First-principles data

- InGaTe2, sheet: r²SCAN (remark: doubtful: the cell and its end members may not have kept one structure) mixing energy relative to isostructural GaTe and InTe sheets 9.641 meV per atom
- MnBi [P63/mmc, #194]: PBEsol magnetic moment per atom 1.72 μB per atom; vs lab value: saturation moment per atom 1.98 μB (0 K)
- CaNi2O4 [C2/c]: PBEsol largest local spin magnetic moment μ_spin 0.662 μB
- Hf2Nb4C5 [C2, #5]: PBEsol ΔEf -0.85 eV per atom